Calculated properties

C₄H₁₀F₄GeS₂ (P2₁/c, monoclinic) | rVV10 | heat of formation -0.76 eV atom⁻¹
Ga₂Sc₂Se₃Te₃ (P2/m, monoclinic) | rVV10 | heat of formation -0.85 eV atom⁻¹
InAlAsSb (P4/mmm, tetragonal) | OFR2 | heat of formation -0.04 eV atom⁻¹
Ti₃Ru₂NiGa₂Al (Amm2, orthorhombic) | r²SCAN | heat of formation -0.62 eV atom⁻¹